When the aqueous oxidation of the Si-Ge bond of SiH(GeH3)2-GeH3 (a cluster model of SiGe) by H2O2 with F⁻ (3 further explicit waters, etchant at 1 mol/L, its parts already together, multistep oxidation) is calculated with LC-ωPBE-D3(BJ)/SMD//B3LYP-D4 (remark: this method missed its lab check), the ΔG of the reactant complex vs. separated reactants (25 °C) is 19.2 kJ mol⁻¹, the Gibbs activation energy ΔG‡ of TS1 measured from the separate reactants (2 H transfers with formation of the Si-O bond, 25 °C) is 87.7 kJ mol⁻¹, the relative Gibbs energy of the intermediate adduct (25 °C, separated reactants taken as zero) is 87.1 kJ mol⁻¹, the G(TS2) − G(separated reactants) at 25 °C (TS2: Ge–O formation, Si–Ge and O–O cleavage, H transfer) is 137.5 kJ mol⁻¹ and the product-complex free energy at 25 °C, referenced to the free reactants is -386.6 kJ mol⁻¹.
We ran r²SCAN+rVV10 on a free-standing (001) film of 6 cation layers cut from polar orthorhombic (Pca21) HfO2 (polar axis c, 1×2 cell, with 2 × (OH⁻ added on the positive face and H⁺ added on the negative face), doped with 2 N for O and 1 O vacancy per 52 Å² cell, dopants in the outermost cation layer at the polarization's negative face) (remark: not checked against measurements; sensitive to the arrangement of H; the k-mesh can miss a band edge) and found that its ionization potential (IP) on the positive-polarization side is 6.50 eV, its ionization energy of the negative polar surface is 6.61 eV, its electron affinity (EA) on the face with positive polarisation charge is 2.61 eV, its electron affinity of the negative polar surface is 2.72 eV and its computed bandgap (counting any surface states) is 3.89 eV.
When Ag substituting for Ni at the Σ3 (111)[1-10] symmetric tilt grain boundary in CsCl-type NiAl (3.52 solute atoms per nm²) is calculated with r²SCAN + Landauer transport (remark: this method missed its lab check on pure metals' clean boundaries; may not be converged), the RA_doped − RA_clean is 0.144 fΩ m², the RA is 0.844 fΩ m², the mean electron reflectance is 47.7 % and the area-normalized Landauer conductance is 0.5654 ×10¹⁵ S/m².
When a vacancy–nitrogen defect pair (V_Si–N_i) in orthorhombic ZrSi2 (zirconium disilicide) (space group Cmcm) (vacancy on the 4c Si site whose nearest neighbor is Si at 2.39 Å, in a hole beside the vacant site) is calculated with r²SCAN + defect scattering theory (remark: not checked against measurements), the direction-averaged residual resistivity per atomic percent in the dilute limit is 61.2 μΩ cm per at.%, the Δρ0,a/c in the dilute limit is 40.5 μΩ cm per at.%, the Δρ0,b/c in the dilute limit is 102 μΩ cm per at.% and the dilute-limit defect resistivity per at.% for current along c is 41.1 μΩ cm per at.%.
When an ordered monolayer of the alkyne C8H6 (R-C≡CH → RCC* + ½ H2, R = phenyl) on clean TiN(100) surface (packing density 3.74 molecules/nm², 1 per supercell) is calculated with optB88-vdW on rev-vdW-DF2 geometries (remark: not checked against measurements), the reaction energy per molecule relative to the uncoated surface and gas-phase molecules (negative = favorable) is -0.90 eV.
When a Ga atom (bonded to 2 N at 1.86 to 1.88 Å and 1 O at 1.91 Å; 1.8 Å from the defect's centre; 1.0 Å into the GaN from the interface at the Ga face (0001) of GaN) at an N vacancy (charge +3; 1.3 Å into the GaN from the interface at the Ga face (0001) of GaN) in a stack of SiO2 on the polar faces of GaN is calculated with HSE06 ΔSCF (remark: atoms' shifts narrowly missed their lab check; one small model of the interface; includes a wider rearrangement of the stack; atoms move off their sites; not converged with the cell's size), the Ga 2p CLS vs. the same atom with the defect absent is 1.89 eV.
We ran optB88-vdW//rev-vdW-DF2 on the reaction cyclo[C(CH3)(O)CHCHCHCH]* → (MeCp)* + O* on Rh(100) (remark: the same calculation in rev-vdW-DF2 missed its lab check) and found that its Ea from the adsorbed reactant is 0.69 eV.
When Sc substituting for Ga at an undissociated basal screw dislocation in hexagonal GaN (gallium mononitride) (space group P6_3mc) (Burgers vector 1/3⟨11-20⟩, line along ⟨11-20⟩, core structure: shuffle set, in the middle of a six-membered ring, one defect per 12.7 Å of line) is calculated with HSE06 on r²SCAN geometries (remark: the same calculation in r2SCAN missed its lab check in Si), the Eb to the dislocation (q = 0, Eb > 0 attractive) is 0.99 eV.
We ran ωB97M-V//ωB97X-D3(BJ) on gaseous VCpF (name: (cyclopentadienyl)fluorovanadium) and found that its 2S+1 (ground state) is 4.
When SiH2I2 adsorbed on Si-terminated CoSi2(111) precovered with 6.3 CH2CHCH2 per nm² (1.12 nm² cell) is calculated with rev-vdW-DF2 (remark: the surface itself rearranges; the search may have missed a lower arrangement of the layer), the I-Si bond length of the adsorbed species is 2.46 Å and the Si-H bond length of the adsorbed species is 1.48 Å.
We ran harmonic transition-state theory on RPBE//rev-vdW-DF2 on Ta(CH3)3Cl2* dissociation to Ta(CH2)(CH3)2Cl2* + H* on the (110) face of Al-terminated Al3Ta carrying 7.2 CH3 per nm² (1.4 nm² surface supercell) (remark: the layer has a lower arrangement that the search missed; a lower path may have been missed; may be too fast, as any rise to the separated fragments isn't counted) and found that its log₁₀ of the reaction probability per gas-surface collision at 300 °C, without blocking by the layer is -32.1.
When an In atom (bonded to 5 O; to 6 O without the defect; 2.77 Å from the defect) at an O vacancy holding one H (charge +1; as H on metal; the missing O was bonded to 3 In and 1 Ga; nearest metals Ga at 1.8 Å, In at 2.2 Å, In at 2.3 Å, In at 2.8 Å and Ga at 3.4 Å) in In-Ga-O in the amorphous phase (In:Ga at. ratio 3:1) is calculated with LAK on r²SCAN geometries (remark: such values missed their lab check, which had only other elements; a learned potential made the glass), the C_Q (e²qQ/h) of ¹¹⁵In is -189 MHz.
When a surface Ru atom (bonded to 9 Ru, and to Br and Ti of the adsorbate; 1.2 Å below the adsorbate-free surface's top heavy atom; one of 2 alike) beside reacted TiBr4 (split into Br3Ti (on O and Ru) and Br (on Ru)) on Ru(0001), with a quarter layer of O in hcp hollows (2×2) (coverage 0.99 per nm²) is calculated with r²SCAN+rVV10 (remark: other products may be lower), the smallest bonded Ru–Ru distance is 2.59 Å, the largest bond length d(Ru–Ru) is 2.72 Å, the interatomic distance of the Ru-Br bond (substrate to adsorbate) is 2.59 Å and the interatomic distance of the Ru-Ti bond (substrate to adsorbate) is 3.25 Å.
We ran r²SCAN+rVV10 on the reaction GaH(g) + H* → GaH2* (insertion in a surface bond) at a surface N atom on InN(000-1):H (3/4 ML H, 1.30 nm² supercell) and found that its interatomic distance of the newly created Ga-N bond in the reaction product is 2.07 Å and its interatomic distance of the newly created Ga-H bond in the reaction product is 1.57 Å.
When the reaction BH2* → BH* + H* (decomposition of an adsorbed fragment; the group's H moves to a surface C atom that is bonded to its site) at two bonded surface atoms (C-BH2 and bare C) on otherwise H-terminated diamond(110) (1.07 nm² surface cell) is calculated with HSE06-D3(BJ)//r²SCAN+rVV10 (remark: not checked against measurements; other bonds change too; the surface rearranged as it relaxed), the E_rxn is 0.14 eV.
We ran HSE06 ΔSCF on r²SCAN geometries on a Ga atom (with a share of the trapped electrons; neighbours O at 1.92, 2.01, 2.01 and 2.11 Å; nearest metal Ga at 2.46 Å; 3.34 Å from the defect) at interstitial H (charge -1; as a hydroxyl; nearest metals Ga at 2.5 Å, Ga at 2.6 Å, Ga at 3.1 Å, Ga at 3.1 Å and Ga at 3.2 Å) in Ga2O3 (amorphous) (remark: not checked against measurements; a learned potential made the glass; metals trap two of the electrons; includes a lasting rearrangement of the glass; without the cell's charged background, about 0.2 eV higher per unit of positive charge) and found that its Ga 2p core-level shift (CLS) from the mean Ga binding energy in the pristine film is -1.08 eV.